First-principles data

- NbSe2IBr [P-1, no. 2], 2D form, 1L: r2SCAN-L electron affinity (EA) 4.0 eV
- InGaSe2 [C2/m, no. 12], 2D form, 2 monolayers: r2SCAN+D3(BJ) electron affinity (EA) 4.1 eV